Simulation summary

| crystal | symmetry | theory | remark | E_f [eV atom⁻¹] |
|---|---|---|---|---|
| Pt4GeTe5 | #166 | SOGGA | doubtful: it includes the strain energy of another functional's geometry | -0.16 |
| A15 Cr3Ru | #223 | GAM | - | 0.25 |
| Y2LuHf3Ir6 | #71 | MACE-MPA-0 (machine-learned potential) | - | -0.84 |
| Ti3TaMg2C2 | #156 | PET-MAD-S 1.6 (machine-learned potential) | - | -0.55 |
| YSc4InN6 | #156 | HSE06 | - | -1.62 |
| Mo5WRu4 | #123 | MS1 | doubtful: it includes the strain energy of another functional's geometry | 0.25 |
| YBa2Au3O6 | #123 | r²SCAN | - | -1.74 |
| AgAu2PSe4 | #121 | r²SCAN | - | -0.01 |
| Cs2Se5 | #12 | PET-OMAD-S (machine-learned potential) | - | -0.63 |
| Au2Cu4Sn3 | #12 | GGA-PBEsol | - | -0.04 |
| C20H10Cl8O4 | #2 | LDA | doubtful: it includes the strain energy of another functional's geometry | -0.26 |
| La4GeP2Se | #74 | vdW-DF-C09 | doubtful: it includes the strain energy of another functional's geometry | -1.55 |
| In5Ga2AsSb6 | #160 | r²SCAN | - | -0.24 |
| Nb4InSnC2 | P-6m2 | LDA | doubtful: it includes the strain energy of another functional's geometry | -0.52 |
| L10 VRh | - | HSE06 | doubtful: it includes the strain energy of another functional's geometry | -0.48 |
| Mg2Mn2S3Se | R3m | GGA-PBEsol | not the ground state | -0.85 |
| SrCr2NiF8 | #65 | SOGGA | doubtful: it includes the strain energy of another functional's geometry | -2.36 |
| Mg2Cd3AuCu2 | #21 | rSCAN | doubtful: it includes the strain energy of another functional's geometry | -0.11 |
| ScMnSi | #129 | SevenNet-l3i5 (machine-learned potential) | - | -0.63 |
| La2TiAlSe6 | Fm-3m | revTPSS | doubtful: it includes the strain energy of another functional's geometry | -1.29 |
| YSc2Hf3C5N | #1 | PET-OMAD-S (machine-learned potential) | - | -0.86 |
| In3Ga4AlAs8 | #6 | GGA-PBEsol | - | -0.25 |
| Mg2Zn3S2Te3 | #160 | HSE06 | - | -0.87 |
| RuCrAs2 | #26 | GGA-PBEsol | - | -0.23 |